WMoS2Se2 (P3m1), -1% biaxial strain in the (0001) plane; GFN1-xTB (tight binding); hole mass (harmonic mean over directions) 0.703 m_e; energy relative to the unstrained cell 2.168 meV/atom; mean in-plane stress, positive in tension -1.974 GPa
GeSe, free-standing 2D crystal; r2SCAN+rVV10; hole mass (harmonic mean over directions) 0.169 m_e
KNbO3 (P4mm), -1.5% uniaxial strain along [110]; WC (remark: doubtful); hole mass (harmonic mean over directions) 1.458 m_e
Cs2ClBr (P4mm), -1.5% biaxial strain in the (001) plane; DFT-PBEsol (remark: doubtful); hole mass (harmonic mean over directions) 1.742 m_e